Relaxed structures from a DFT study of the etch step (*N)2(*NH)SiF + HF(g) + NH3(g) → (*N)(*NH)SiF2 + *NH + NH3(g) (HF breaking the Si-N back bond (to *N), with NH3 as the proton's relay) on β-Si3N4(0001) with 6.0 NH2 and 6.0 NH per nm²

They can include metastable forms and reference structures, such as a clean host or a free molecule. Learned potentials proposed many of the starting structures, and made any amorphous part.

A slab (F2H47N69Si45), relaxed in r2SCAN+rVV10 with the first 60 atoms held:
163
Lattice="13.1581 0 0 -6.5791 11.3953 0 0 0 25" pbc="T T F"
H 10.907 0.976 6
H 6.859 1.361 6
H 1.971 1.461 6
H 4.328 4.775 6
H 0.28 5.159 6
H 8.55 5.26 6
H -2.251 8.573 6
H 6.859 8.958 6
H 1.971 9.058 6
H 4.546 1.866 6.36
H -0.657 2.727 6.36
H 9.269 3.005 6.359
H -2.033 5.664 6.36
H 5.922 6.525 6.36
H 2.689 6.803 6.359
H 4.546 9.463 6.36
H -0.657 10.323 6.36
H -3.89 10.602 6.359
N 8.772 0 7.197
Si 10.487 0.212 7.197
Si 7.731 1.379 7.197
Si 1.52 2.207 7.197
N -0.203 2.392 7.197
N 4.609 2.426 7.197
N 8.752 2.779 7.197
N 2.193 3.798 7.197
Si 3.908 4.011 7.197
Si 1.152 5.177 7.197
Si 8.099 6.006 7.197
N -1.97 6.225 7.197
N 6.376 6.191 7.197
N 2.173 6.577 7.197
N -4.386 7.597 7.197
Si -2.672 7.809 7.197
Si 7.731 8.975 7.197
Si 1.52 9.804 7.197
N -0.203 9.989 7.197
N 4.609 10.023 7.197
N -4.406 10.375 7.197
N 4.386 0 8.649
N 10.985 1.02 8.649
N 1.97 1.372 8.649
N 6.783 1.406 8.649
Si 5.059 1.591 8.649
Si -1.152 2.42 8.649
Si 9.251 3.586 8.649
N -2.193 3.799 8.649
N 4.406 4.818 8.649
N 0.203 5.205 8.649
N 8.549 5.171 8.649
Si -1.52 5.389 8.649
Si 5.427 6.218 8.649
Si 2.672 7.384 8.649
N 4.386 7.597 8.649
N -2.173 8.617 8.649
N 1.97 8.969 8.649
N 6.782 9.003 8.649
Si 5.059 9.188 8.649
Si -1.152 10.017 8.649
Si -3.908 11.183 8.649
N 8.774 0.003 10.121
Si 10.493 0.203 10.102
Si 7.74 1.391 10.102
Si 1.506 2.216 10.089
N -0.22 2.389 10.1
N 4.616 2.412 10.098
N 8.761 2.797 10.099
N 2.191 3.801 10.119
Si 3.914 4.001 10.107
Si 1.158 5.191 10.102
Si 8.084 6.002 10.106
N -1.959 6.208 10.1
N 6.363 6.187 10.094
N 2.174 6.592 10.094
N -4.384 7.595 10.134
Si -2.662 7.794 10.104
Si 7.742 8.982 10.09
Si 1.509 9.807 10.106
N -0.22 9.986 10.096
N 4.62 10.016 10.09
N -4.399 10.388 10.094
N 1.966 1.384 11.538
Si 2.666 7.41 11.547
N 6.794 9.012 11.545
Si 5.065 9.173 11.538
Si -3.905 11.204 11.547
N 10.998 0.989 11.565
N 6.799 1.412 11.556
Si 5.082 1.587 11.557
Si -1.16 2.396 11.568
Si 9.245 3.603 11.566
N 4.405 4.795 11.56
N 0.223 5.22 11.564
N 8.531 5.181 11.569
Si -1.498 5.38 11.563
Si 5.406 6.203 11.551
N 4.382 7.595 11.598
N -2.173 8.598 11.563
N 1.953 8.982 11.559
Si -1.16 10.002 11.558
N -2.19 11.394 11.65
N -2.188 3.791 11.662
N 4.573 2.452 12.938
N 8.748 2.722 12.945
N -2.024 6.243 12.943
N 6.413 6.263 12.926
N 2.195 6.527 12.931
N -0.169 10 12.946
N 4.566 10.025 12.934
N -4.411 10.332 12.926
Si 10.474 0.202 13.024
Si 7.729 1.348 13.022
Si 1.55 2.243 12.966
N -0.143 2.401 12.957
Si 1.162 5.176 13.026
Si 8.09 6.009 13.033
Si -2.675 7.82 13.028
Si 7.757 8.956 12.963
Si 1.526 9.794 13.049
Si 3.915 4.025 13.053
N 2.201 3.808 13.153
N 8.768 7.599 13.204
N 2.197 11.381 13.153
H 9.502 2.673 13.629
H -0.467 3.102 13.626
H -2.44 5.61 13.625
H -0.512 10.666 13.636
H 4.36 1.838 13.715
H 2.802 6.745 13.715
H 5.9 6.664 13.716
H 4.347 9.35 13.671
H -3.711 10.365 13.66
F 2.018 1.401 14.258
H 6.25 10.054 14.317
N 10.916 1.088 14.435
N 6.745 1.263 14.44
N 0.173 5.092 14.436
N 8.639 5.181 14.443
N 4.478 4.682 14.532
N -2.218 8.683 14.466
H -1.229 8.888 14.547
N 1.835 8.995 14.537
N 6.755 9.176 14.457
H 11.883 1.333 14.582
H 8.36 4.217 14.558
H 5.489 4.672 14.587
H -0.507 5.82 14.592
H 1.346 8.112 14.617
H 6.183 2.056 14.708
H 5.94 8.465 14.678
H 4.194 5.608 14.837
F 4.712 7.747 14.78
H 2.785 8.835 14.86
H 7.209 0.855 15.24
H 10.465 0.79 15.289
H 0.664 4.843 15.283
H 8.542 5.699 15.305
H -2.536 8.188 15.292
H 7.397 9.335 15.256
H -3.494 10.077 15.872
H -4.551 11.306 15.893
N -4.393 10.368 16.25
H -4.288 10.445 17.254

A slab (F2H47N69Si45), relaxed in r2SCAN+rVV10 with the first 60 atoms held:
163
Lattice="13.1581 0 0 -6.5791 11.3953 0 0 0 25" pbc="T T F"
H 10.907 0.976 6
H 6.859 1.361 6
H 1.971 1.461 6
H 4.328 4.775 6
H 0.28 5.159 6
H 8.55 5.26 6
H -2.251 8.573 6
H 6.859 8.958 6
H 1.971 9.058 6
H 4.546 1.866 6.36
H -0.657 2.727 6.36
H 9.269 3.005 6.359
H -2.033 5.664 6.36
H 5.922 6.525 6.36
H 2.689 6.803 6.359
H 4.546 9.463 6.36
H -0.657 10.323 6.36
H -3.89 10.602 6.359
N 8.772 0 7.197
Si 10.487 0.212 7.197
Si 7.731 1.379 7.197
Si 1.52 2.207 7.197
N -0.203 2.392 7.197
N 4.609 2.426 7.197
N 8.752 2.779 7.197
N 2.193 3.798 7.197
Si 3.908 4.011 7.197
Si 1.152 5.177 7.197
Si 8.099 6.006 7.197
N -1.97 6.225 7.197
N 6.376 6.191 7.197
N 2.173 6.577 7.197
N -4.386 7.597 7.197
Si -2.672 7.809 7.197
Si 7.731 8.975 7.197
Si 1.52 9.804 7.197
N -0.203 9.989 7.197
N 4.609 10.023 7.197
N -4.406 10.375 7.197
N 4.386 0 8.649
N 10.985 1.02 8.649
N 1.97 1.372 8.649
N 6.783 1.406 8.649
Si 5.059 1.591 8.649
Si -1.152 2.42 8.649
Si 9.251 3.586 8.649
N -2.193 3.799 8.649
N 4.406 4.818 8.649
N 0.203 5.205 8.649
N 8.549 5.171 8.649
Si -1.52 5.389 8.649
Si 5.427 6.218 8.649
Si 2.672 7.384 8.649
N 4.386 7.597 8.649
N -2.173 8.617 8.649
N 1.97 8.969 8.649
N 6.782 9.003 8.649
Si 5.059 9.188 8.649
Si -1.152 10.017 8.649
Si -3.908 11.183 8.649
N 8.775 0.005 10.12
Si 10.493 0.205 10.103
Si 7.741 1.393 10.102
Si 1.508 2.218 10.088
N -0.219 2.392 10.1
N 4.617 2.413 10.098
N 8.763 2.797 10.1
N 2.191 3.803 10.119
Si 3.914 4.002 10.106
Si 1.158 5.193 10.103
Si 8.084 6.002 10.101
N -1.957 6.211 10.101
N 6.362 6.184 10.094
N 2.174 6.593 10.095
N -4.384 7.592 10.119
Si -2.665 7.795 10.101
Si 7.74 8.976 10.089
Si 1.509 9.809 10.105
N -0.219 9.987 10.095
N 4.619 10.017 10.09
N -4.399 10.384 10.103
N 1.976 1.394 11.539
Si 2.667 7.412 11.548
N 6.787 8.984 11.535
Si 5.064 9.174 11.539
N 10.999 0.997 11.563
N 6.802 1.413 11.556
Si 5.084 1.588 11.557
Si -1.16 2.404 11.567
Si 9.247 3.607 11.567
N 4.402 4.798 11.561
N 0.225 5.221 11.565
N 8.537 5.184 11.561
Si -1.496 5.391 11.568
Si 5.407 6.203 11.55
N 4.382 7.595 11.605
N -2.19 8.609 11.554
N 1.961 8.986 11.557
Si -1.163 10.002 11.557
Si -3.904 11.207 11.552
N 4.389 0.002 11.652
N -2.186 3.8 11.669
N 4.577 2.457 12.937
N 8.743 2.731 12.948
N 6.416 6.242 12.926
N 2.189 6.535 12.934
N -0.158 10.004 12.934
N 4.588 10.037 12.935
N -4.46 10.356 12.937
Si 10.486 0.208 13.024
Si 7.733 1.35 13.021
Si 1.551 2.256 12.96
N -0.141 2.406 12.956
Si 1.159 5.183 13.03
Si 8.1 6.017 13.021
N -2.001 6.267 12.952
Si -2.682 7.829 13.029
Si 7.733 8.958 12.964
Si 1.534 9.801 13.044
Si 3.916 4.028 13.053
N 2.202 3.816 13.158
N 8.761 7.612 13.157
N 2.208 11.387 13.151
H 9.495 2.688 13.634
H -0.467 3.104 13.626
H -2.407 5.636 13.642
H -0.508 10.644 13.644
H 4.385 1.849 13.723
H 5.909 6.631 13.722
H 2.799 6.753 13.716
H 4.374 9.374 13.681
H -4.264 10.839 13.802
F 2.023 1.397 14.246
N 10.918 1.099 14.437
N 6.75 1.262 14.441
N 0.178 5.091 14.444
N 8.668 5.21 14.433
N 4.473 4.679 14.536
N -2.183 8.56 14.519
N 1.839 9.008 14.536
N 6.778 9.091 14.492
H 11.885 1.338 14.594
H 8.38 4.258 14.601
H 5.484 4.694 14.59
H -0.499 5.817 14.624
H 1.365 8.117 14.616
H 5.864 8.435 14.632
H -1.175 8.662 14.58
H 6.406 10.037 14.565
H 6.206 2.066 14.717
H -2.565 9.489 14.658
F 4.7 7.769 14.785
H 4.161 5.588 14.859
H 2.79 8.863 14.863
H 7.218 0.849 15.237
H 10.456 0.805 15.286
H 0.67 4.817 15.282
H 8.686 5.761 15.277
H 7.421 8.912 15.298
H -3.637 8.163 16.085
N -4.472 8.422 16.617
H 8.372 7.609 17.133
H -4.177 9.1 17.31
